Calculated properties

At the GGA-PBE level, trigonal Mg3CdZn2Se6 [#156] (remark: doubtful) shows a ⟨ε∞⟩ of 5.946 and a long-wavelength index of refraction (isotropic average) of 2.438.